Computed values

WS2 with Nb impurities at 10^20.6 cm⁻³, grown at 900 °C under conditions corresponding to 0.8 on a scale from anion-poor (0) to anion-rich (1) by r2SCAN (remark: in holes, at the solubility limit) -> doping limit in cm⁻³ (log10) 20.74
GaAs, doped with 10^19.28 cm⁻³ Be, grown at 550 °C with anion share 0.7 and 10^0 bar of hydrogen by r2SCAN (remark: in holes, at the solubility limit) -> doping limit in cm⁻³ (log10) 20.22